First-principles data

Task: estimate the r2SCAN+rVV10 result for a surface Ru atom (bonded to 6 Al and 4 Ru, and to Cl of the adsorbate; level with the adsorbate-free surface's top heavy atom) beside intact adsorbed WOCl4 on RuAl(110) (clean surface) (coverage 1.00 per nm²) (remark: at best metastable, as a reacted form is lower).
Answer: smallest bonded Ru–Al distance 2.48 angstrom, longest Ru-Al bond distance 2.68 angstrom, length of the shortest ruthenium–ruthenium bond 2.97 angstrom, Ru-Ru bond length (max) 3.03 angstrom and Ru–Cl(ads) bond length 2.54 angstrom